Computed values

1. amorphous indium gallium oxide with an atomic In:Ga ratio of 1:2, O atom (bonded to 1 In and 2 Ga; 3.40 Å from the defect) at an O vacancy holding one H (charge -1; as H on metal; the missing O was bonded to 1 In and 2 Ga; nearest metals Ga at 1.6 Å, In at 1.7 Å, Ga at 2.1 Å, Ga at 3.2 Å and Ga at 3.8 Å): LAK on r2SCAN geometries (remark: such values missed their lab check; a learned potential made the glass; metals trap two of the electrons, and in HSE06 such forms are almost never as stable as charge +1) quadrupole coupling C_Q of ¹⁷O 4.35 MHz